Simulation summary

formula & case & functional & quadrupole coupling eQVzz/h of ²⁵Mg [MHz] & net spin on the atom (in its Voronoi cell) [electrons] \\
\hline
B1 magnesia & O self-interstitial (O_i), charge +1, spin 1/2, about C2h symmetry, nucleus: Mg with 6 O at 1.97 to 2.12 Å, 2.12 Å from the atom with the most spin, mean of 2 alike & DD-PBE0 on HSE06 geometries & 2.77 & 0.001 \\